Computed values

[ωB97M-V/SMD//B3LYP-D4] second transition state (TS2) of Ga–As bond oxidation by H2O2 in water, Ga(OH)2(H2O)–AsH2 GaAs model cluster, 1 further explicit water, etchant at 1 mol/L, multistep oxidation; at this point: 3 H transfers: Ga–As(leaving group) Wiberg bond index = 0.78, intrinsic atomic orbital (IAO) charge on the Ga center = 1.13 e, IAO charge on the leaving As = 0.09 e